First-principles data

* Nb₃V₃Al₂ (space group #107): TM (remark: doubtful: the cell isn't fully relaxed) formation energy -0.13 eV atom⁻¹
* LaSc2In (space group P4/mmm): MACE-MPA-0 (machine-learned potential) formation energy -0.21 eV atom⁻¹
* AuNi₂Si (space group #140): optB86b-vdW formation energy -0.23 eV atom⁻¹
* NbMoS₂Se₂ (space group #187): HSE (remark: doubtful: it includes the strain energy of another functional's geometry) formation energy -0.95 eV atom⁻¹
* NaLi5O6 (space group Cm): PBEsol+D3 formation energy -1.51 eV atom⁻¹
* ordered Mg₀.₅Hg₀.₅O (space group #166): HSE formation energy -1.52 eV atom⁻¹
* ScZn2Ge (space group P4/mmm): HSE formation energy -0.45 eV atom⁻¹
* In3Ga2P2As3 (space group R3m): HSE formation energy -0.36 eV atom⁻¹
* RbSe (space group #71): mBEEF (remark: doubtful: it includes the strain energy of another functional's geometry) formation energy -1.10 eV atom⁻¹
* Cu₂CdSiTeS₃ (space group #8): MACE-MPA-0+D3(BJ) (machine-learned potential) formation energy -0.43 eV atom⁻¹
* Pb₆GeSn₅ (space group #156): MS-B86bl (remark: doubtful: it includes the strain energy of another functional's geometry) formation energy 0.18 eV atom⁻¹
* Cd2Mg3S3Se2 (space group Imm2): HSE formation energy -1.21 eV atom⁻¹